Calculated properties

We ran r²SCAN on CsBiS2 (space group C2/c, No. 15) and found that its bulk modulus is 14 GPa.

We ran r²SCAN on Li2MgTiO4 (space group Pmn21, No. 31) and found that its bulk modulus is 84 GPa.

We ran r²SCAN on TiAl2B6 (space group P6/mmm, No. 191) and found that its bulk modulus is 214 GPa.

When CdZn3Sb8O16 (space group C2, No. 5) is calculated with r2SCAN+rVV10, the bulk modulus is 42 GPa.

When Hg2WO4 (space group C2/c, No. 15) is calculated with r2SCAN+U, the bulk modulus is 65 GPa.

We ran r²SCAN on α-Cr2O3 and found that its bulk modulus is 234 GPa. In the lab, it shows a bulk modulus of 232.2 GPa (α-Al2O3 type (trigonal), single crystal, 293 K, isothermal, Hill average, ultrasonic pulse).

We ran r²SCAN on hexagonal NiSe (space group P63/mmc, No. 194) and found that its bulk modulus is 96 GPa.

When Lu2CrThO8 (space group P-42m, No. 111) is calculated with r²SCAN, the bulk modulus is 159 GPa.

When CdGa2SnSb4 (space group I-4, No. 82) is calculated with r2SCAN+rVV10, the bulk modulus is 50 GPa.

We ran r²SCAN on Ag2Ge2Sb2Se5S (space group Pc, No. 7) and found that its bulk modulus is 28 GPa.

We ran r²SCAN on SmY2Ta3O12 (space group P2/c, No. 13) and found that its bulk modulus is 159 GPa.

We ran r2SCAN+U on RbVTeO6 (space group Ima2) and found that its bulk modulus is 105 GPa.

We ran r²SCAN on Ca3YSi4 (space group Pmm2, No. 25) and found that its bulk modulus is 65 GPa.

We ran r²SCAN on Nowotny–Juza LiZnAs and found that its bulk modulus is 61 GPa.

When Na3Au5S4 (space group Ccc2, No. 37) is calculated with r²SCAN, the bulk modulus is 35 GPa.

We ran r²SCAN on Ag2HgP8 (space group P21/c, No. 14) and found that its bulk modulus is 58 GPa.